DFT results

Q: What does r2SCAN+U give for orthorhombic NiGaF5 (space group Pnna, No. 52)?
A: The formation energy is -2.6 eV per atom.

Q: What does r2SCAN+U give for hexagonal Cu3Mg2SbO6 (space group P63/mcm, No. 193)?
A: The formation energy is -1.8 eV per atom.

Task: estimate the r2SCAN meta-GGA result for monoclinic InOsO4 (space group P21/c, No. 14).
Answer: formation energy -1.4 eV per atom

Q: What does r2SCAN meta-GGA give for triclinic Sc4MgSi2 (space group P-1, No. 2)?
A: The formation energy is -0.6 eV per atom.

Q: What does r2SCAN+rVV10 give for monoclinic LaNbF7 (space group P21/c, No. 14)?
A: The formation energy is -3.8 eV per atom.

Q: What does r2SCAN meta-GGA give for tetragonal Ti5V2MnC8 (space group I4/mmm, No. 139)?
A: The formation energy is -0.7 eV per atom.

Q: What does r2SCAN meta-GGA give for orthorhombic ScAsS (space group Cmcm, No. 63)?
A: The formation energy is -1.4 eV per atom.

Task: estimate the HSE06 hybrid DFT result for Ti3O5 (space group C2/c).
Answer: formation energy -3.1 eV per atom
As measured, Ti3O5 (C2/m) has a formation enthalpy of -2457.2 kJ/mol (298 K).

Q: What does r2SCAN meta-GGA give for tetragonal ZnSnP2 (space group P-4m2, No. 115)?
A: The formation energy is -0.3 eV per atom.
When ZnSnP2 (I-42d) is measured, the formation enthalpy is -86.6 kJ/mol.

Task: estimate the r2SCAN+U result for rhombohedral NiTcO3 (space group R-3, No. 148).
Answer: formation energy -1.5 eV per atom

Task: estimate the r2SCAN+U result for orthorhombic Cr2NbO6 (space group Pbcn, No. 60).
Answer: formation energy -2.5 eV per atom

Task: estimate the r2SCAN meta-GGA result for cubic Cs3OI (space group Pm-3m, No. 221).
Answer: formation energy -1.4 eV per atom